Mo replacing W at the (114)[1-10] STGB in C11b WSi2, solute coverage of one atom per 0.82 nm²
functional: PBEsol
remark: not checked against measurements
segregation energy from a substitutional site in bulk WSi2 (negative if bound) (most stable site): -0.04 eV